| Compound | Symmetry | System | Method | Formation energy [eV] |
|---|---|---|---|---|
| Ba2LaNbO6 | C2/m, no. 12 | neutral La_{Ba}, 30-atom host supercell, chemical potentials taken from the elemental phases | PBE | 0.16 |
| L12 Pd3Au | Pm-3m, no. 221 | neutral V_{Au}, 32-atom supercell, Au-rich conditions | PBE | 1.54 |
| RuRhCoAl3 | Amm2, no. 38 | neutral V_{Al} (next to 2 Co, 4 Rh and 2 Ru), 24-atom host supercell, chemical potentials taken from the elemental phases | PBEsol | 4.22 |
| Al4PAs3 | Pmm2 | neutral P-on-As antisite (site 1 of 2), 32-atom cell, from the pure elements | r2SCAN | -0.21 |